Simulation summary

Calculations on YCo [P63/mmc] with DFT (r2SCAN) yield a bulk modulus of 60 GPa.
Calculations on alpha-cobaltous sulfate with r²SCAN+U, quasi-harmonic to first order yield a mean linear thermal expansion at 300 K by r2SCAN+U of 8.4 10⁻⁶/K, a mean linear thermal expansion from 300 to 1000 K by r2SCAN+U of 9.6 10⁻⁶/K, a mean Grüneisen parameter at 300 K by r2SCAN+U of 0.79 and a thermal pressure coefficient at 300 K by r2SCAN+U of 1.90 MPa/K.